We ran ωB97M-V//ωB97X-D3(BJ) on the reaction AlHCl⁺(g) → AlCl(g) + H⁺(g) (remark: not checked against measurements) and found that its ΔE_diss(0 K) is 7.47 eV.

When gas-phase OH elimination from Os(OH)3⁻ yielding Os(OH)2⁻ is calculated with ωB97M-V//ωB97X-D3(BJ) (remark: not checked against measurements; a ground state's spin is unsure), the ΔE_diss(0 K) is 3.07 eV.

When the gas-phase dissociation CrOF4⁻ → CrOF3⁻ + F is calculated with ωB97M-V//ωB97X-D3(BJ) (remark: not checked against measurements; far from the other functionals), the ΔE_diss(0 K) is 3.04 eV.

We ran ωB97M-V//ωB97X-D3(BJ) on bond cleavage in the gas-phase Zn(NH2) anion yielding neutral Zn and the NH2 anion (remark: not checked against measurements) and found that its ΔE_diss(0 K) is 1.55 eV.

We ran ωB97M-V//ωB97X-D3(BJ) on the gas-phase dissociation HfCpH2⁺ → HfH2 + Cp⁺ (remark: not checked against measurements; spin-contaminated) and found that its ΔE_diss(0 K) is 6.75 eV.

We ran ωB97M-V//ωB97X-D3(BJ) on the gas-phase dissociation InMe3(PH3)⁺ → InMe2(PH3)⁺ + CH3 (remark: not checked against measurements) and found that its ΔE_diss(0 K) is 0.43 eV.

We ran ωB97M-V//ωB97X-D3(BJ) on removal of one neutral fluorine atom from ZrF3Cl⁺ in vacuum to leave ZrF2Cl⁺ (remark: not checked against measurements) and found that its ΔE_diss(0 K) is 2.67 eV.

When the gas-phase reaction GaOCl⁻ → GaCl + O⁻ is calculated with ωB97M-V//ωB97X-D3(BJ) (remark: not checked against measurements), the ΔE_diss(0 K) is 3.23 eV.

We ran ωB97M-V//ωB97X-D3(BJ) on the gas-phase dissociation GaMePh⁻ → GaPh⁻ + CH3 (remark: not checked against measurements) and found that its ΔE_diss(0 K) is 2.50 eV.

We ran ωB97M-V//ωB97X-D3(BJ) on the reaction Sn(O2CH)⁺(g) → Sn⁺(g) + O2CH(g) (remark: not checked against measurements) and found that its ΔE_diss(0 K) is 4.32 eV.

We ran ωB97M-V//ωB97X-D3(BJ) on the gas-phase dissociation AlHEt2⁺ → AlEt2⁺ + H (remark: not checked against measurements) and found that its ΔE_diss(0 K) is 1.06 eV.

We ran ωB97M-V//ωB97X-D3(BJ) on the reaction CHF2⁺(g) → CHF(g) + F⁺(g) (remark: not checked against measurements) and found that its ΔE_diss(0 K) is 13.62 eV.